Calculated properties

crystal & space group & case & functional & remark & result \\
\hline
Zr2RuZn & P4/mmm & Ir substituting for Ru, 1 in 8 & HSE & - & substitution energy E$_{sub}$ -0.21 eV \\
Pt4S3Se5 & - & N substituting for Se (site 4 of 5) in a sheet, 20% N & r²SCAN & doubtful & E$_{vac}$ − E$_F$ 5.23 eV \\
Sc$_5$InAl$_2$ intermetallic & I4/mcm & - & r²SCAN & - & length of lattice vector a 7.607 Å; c-axis length 12.26 Å \\
In$_7$As$_2$Sb$_5$ & P1 & - & PBEsol+D3(BJ) & - & calculated energy gap between occupied and unoccupied states 0.000 eV \\
cesium potassium zinc antimonide (Cs$_2$K$_2$ZnSb$_2$) & R$\bar{3}$m & Ge$_{Sb}$ center, sublattice concentration 1/8 & r2SCAN+rVV10 & - & substitution energy E$_{sub}$ 2.03 eV \\
Sc$_5$Ru$_4$In intermetallic & P4/mmm & - & r2SCAN+D3(BJ)-ATM & - & mean density of states in a window of roughly ±0.2 eV centred on E$_F$ 0.539 states/eV per atom \\
TiHfSSe$_3$ & Pm & nanosheet, layer count 1 & rVV10 & - & calculated energy band gap 0.00 eV \\
La$_4$Sc intermetallic & I4/mmm & (1 0 1) surface plane, thickness t = 10.7 Å & HSE & - & E$_{vac}$ − E$_F$ 2.90 eV \\